Calculated properties

1. Pb2CGe (R3m, #160): PET-MAD-S 1.6 (machine-learned potential) volume 25.3 Å³/atom
2. InGaBAs3 (Imm2, #44): DFT-HSE06 calculated widest gap near the Fermi level 0.711 eV, calculated gap between filled and empty levels 0.711 eV
3. BaNbAs (P4/nmm, #129), neutral vacant As site, supercell of 48 atoms: DFT-PBEsol density of states within about 0.4 eV of the Fermi level 0.550 states/eV per atom
4. SrAg6F8 (R-3), H substituting for F (7-fold site), 1 in 16: DFT-PBEsol calculated widest gap near the Fermi level 1.374 eV, calculated gap between filled and empty levels 1.374 eV
5. Be2Ru (P63/mmc), neutral Be vacancy (site 2 of 2), 36-atom cell, Be-rich: DFT (LDA) (remark: doubtful: it includes the strain energy of another functional's geometry) formation energy 2.02 eV
6. Ti3Pt2NiAl3 (P-62m): DFT-PBEsol bulk modulus 164 GPa
7. TaW4Ir5 (P4/mmm, #123), neutral vacant W site (site 2 of 2), supercell of 40 atoms: MS0 density of states within about 0.4 eV of the Fermi level 0.592 states/eV per atom
8. HfMoSi (P-62m): DFT-r2SCAN volume 16.4 Å³/atom
9. HfRu3C (R-3m): DFT-r2SCAN volume 13.4 Å³/atom
10. Pt6ZnSb (P4/mmm, #123), Pd at the Pt position (next to 8 Pt, 2 Sb and 2 Zn), 1 out of 24: r2SCAN+SOC density of states within about 0.4 eV of the Fermi level 0.466 states/eV per atom
11. Zr2Ti2C3 (C2/m, #12): SevenNet-l3i5 (machine-learned potential) volume 13.5 Å³/atom
12. cubic Laves phase ThOs2, Pt at the Os position, 1 out of 16: r2SCAN+rVV10 density of states within about 0.4 eV of the Fermi level 0.896 states/eV per atom
13. BaW4O12 (Im-3m, #229), Ti at the W position, 1 out of 8: OFR2 (remark: doubtful: it includes the strain energy of another functional's geometry) substitution energy -1.93 eV
14. VPd2Au2 (I4/mmm, #139), neutral vanadium-on-Au antisite, pure-element reservoirs, 25-atom supercell: r2SCAN+D3(BJ) (remark: doubtful: it includes the strain energy of another functional's geometry) formation energy -0.46 eV
15. Cd4S3Te(010) surface (Cm, #8), 8.5 Å thick film: DFT-PBEsol surface energy 0.29 J/m2
16. Rb2SrSn2S4 (C2/m): DFT-r2SCAN volume 30.6 Å³/atom